First-principles data

| Crystal | Symmetry | System | Theory | Remark | Result |
|---|---|---|---|---|---|
| CdHg$_2$SSe$_2$ | Cmc2$_1$ | - | r2SCAN with spin–orbit coupling | The undoped crystal's own electrons and holes change the coefficient by 10 μV/K or more up to 10¹⁹ per cm³ at 300 K, up to 10¹⁹ at 600 K and up to 10²⁰ at 900 K, and the second set's often at heavier doping and lower temperature too. Those values, of which some even have their sign reversed, hang on the gap, and on giving electrons and holes the same relaxation time. r2SCAN usually makes a gap too narrow. HSE06 gives these bands a gap of 0.54 eV | undoped electrical conductivity over relaxation time along the a axis at 300 K 0.20 ×10¹⁸ per Ω m s; undoped electrical conductivity over relaxation time along the a axis at 600 K 0.89 ×10¹⁸ per Ω m s; undoped electrical conductivity over relaxation time along the a axis at 900 K 1.9 ×10¹⁸ per Ω m s; intrinsic b-axis conductivity normalised by the relaxation time τ at 300 K 0.19 ×10¹⁸ per Ω m s; intrinsic b-axis conductivity normalised by the relaxation time τ at 600 K 0.84 ×10¹⁸ per Ω m s; intrinsic b-axis conductivity normalised by the relaxation time τ at 900 K 1.8 ×10¹⁸ per Ω m s |
| ZnC$_4$O$_4$·2H$_2$O | C2/c | n-type carriers | HSE06 with spin–orbit coupling | The electrons are so heavy that they may hop rather than move in bands, which the calculation assumes | 900 K Seebeck coefficient when doped to 1e+18 carriers per cubic centimeter -846 uV/K; 900 K Seebeck coefficient when doped to 1e+19 carriers per cubic centimeter -648 uV/K; 900 K Seebeck coefficient when doped to 1e+20 carriers per cubic centimeter -449 uV/K; 900 K Seebeck coefficient when doped to 1e+21 carriers per cubic centimeter -248 uV/K |
| S$_5$Ta | P2$_1$/m | - | r2SCAN with spin–orbit coupling | The undoped crystal's own electrons and holes change the coefficient by 10 μV/K or more up to 10²¹ per cm³ at 300 K, up to 10²¹ at 600 K and up to 10²¹ at 900 K, and the second set's often at heavier doping and lower temperature too. Those values, of which some even have their sign reversed, hang on the overlap, and on giving electrons and holes the same relaxation time. r2SCAN can close a real gap. HSE06 gives these bands no gap | intrinsic conductivity per relaxation time σ/τ at 300 K along the least conductive axis 13 ×10¹⁸ per Ω m s; intrinsic conductivity per relaxation time σ/τ at 600 K along the least conductive axis 13 ×10¹⁸ per Ω m s; intrinsic conductivity per relaxation time σ/τ at 900 K along the least conductive axis 13 ×10¹⁸ per Ω m s |
| Sr(H2PO2)2 | C2/c | - | r2SCAN and r2SCAN+rVV10 | - | electronic part of the relative permittivity (ε$_{el}$) 2.66; ionic dielectric constant ε$_{ion}$ 2.22; refr. index 1.63; birefringence 0.018; below-gap reflectance 0.057; electronic part of the polarisability (α$_{el}$) 11.2 Å³ per formula unit |
| Na2Mn3Cl8 | R-3m | at 300 K | r2SCAN+U | - | ω at 50% κ$_{ph}$ accumulation (100 nm grains) 46 cm⁻¹; ω at 90% κ$_{ph}$ accumulation (100 nm grains) 140 cm⁻¹ |
| BiAs2S4 | P1 | electrons | r2SCAN with spin–orbit coupling | The undoped crystal's own electrons and holes change the coefficient by 10 μV/K or more up to 10¹⁸ per cm³ at 900 K, and the second set's often at heavier doping and lower temperature too. Those values hang on the gap, and on giving electrons and holes the same relaxation time. r2SCAN usually makes a gap too narrow. HSE06 gives these bands a gap of 1.36 eV | peak thermoelectric power factor per relaxation time at 300 K 6.5 ×10¹⁰ W/(m K² s); peak thermoelectric power factor per relaxation time at 600 K 13 ×10¹⁰ W/(m K² s); peak thermoelectric power factor per relaxation time at 900 K 17 ×10¹⁰ W/(m K² s) |
| PTa | I4$_1$md | - | r2SCAN with spin–orbit coupling | The undoped crystal's own electrons and holes change the coefficient by 10 μV/K or more up to 10²⁰ per cm³ at 300 K, up to 10²⁰ at 600 K and up to 10²¹ at 900 K, and the second set's often at heavier doping and lower temperature too. Those values, of which some even have their sign reversed, hang on the overlap, and on giving electrons and holes the same relaxation time. r2SCAN can close a real gap. HSE06 gives these bands no gap | undoped electrical conductivity over relaxation time along the a axis at 300 K 23 ×10¹⁸ per Ω m s; undoped electrical conductivity over relaxation time along the a axis at 600 K 37 ×10¹⁸ per Ω m s; undoped electrical conductivity over relaxation time along the a axis at 900 K 53 ×10¹⁸ per Ω m s; ratio of c-axis electrical conductivity to relaxation time at 300 K without doping 6.5 ×10¹⁸ per Ω m s; ratio of c-axis electrical conductivity to relaxation time at 600 K without doping 13 ×10¹⁸ per Ω m s; ratio of c-axis electrical conductivity to relaxation time at 900 K without doping 20 ×10¹⁸ per Ω m s |
| F$_5$O$_2$Sc$_3$ | Pnma | calculated at 600 K | r²SCAN | - | median free path ℓ of the phonons that carry heat 5.1 nm; κ-weighted median phonon speed 3.6 km/s; median lifetime of heat-carrying phonons 1.3 ps |
| LaNbO$_6$Sr$_2$ | P2$_1$/c | holes | HSE06 with spin–orbit coupling | The holes are so heavy that they may hop rather than move in bands, which the calculation assumes | 900 K Seebeck coefficient when doped to 1e+18 carriers per cubic centimeter 850 uV/K; 900 K Seebeck coefficient when doped to 1e+19 carriers per cubic centimeter 652 uV/K; 900 K Seebeck coefficient when doped to 1e+20 carriers per cubic centimeter 453 uV/K; 900 K Seebeck coefficient when doped to 1e+21 carriers per cubic centimeter 254 uV/K |
| TbCrO3 | Pnma | at 300 K | r2SCAN+U | - | phonon thermal conductivity (κ$_{ph}$) 9.7 W/(m K); lattice thermal conductivity κ$_{pure}$ of isotopically pure material 9.8 W/(m K); lattice thermal conductivity of a polycrystal with 100 nm grains 5.1 W/(m K); lattice thermal diffusivity 3.4 mm²/s; volumetric heat capacity at constant volume 2.87 MJ/(m³ K); anharmonic phonon line width in % of frequency (heat-capacity-weighted average) 1.4 |
| ordered Ba$_{0.5}$Sr$_{0.5}$AlGe | P$\bar{3}$m1 | - | r²SCAN | - | phonon energy at 50% accumulation of the 77 K electrical resistivity 6.0 meV |
| F$_{12}$MgSb$_2$ | P$\bar{1}$ | - | r2SCAN+rVV10 | - | Mg-projected mean phonon frequency 330 cm⁻¹; Sb-projected mean phonon frequency 246 cm⁻¹; F-projected mean phonon frequency 333 cm⁻¹ |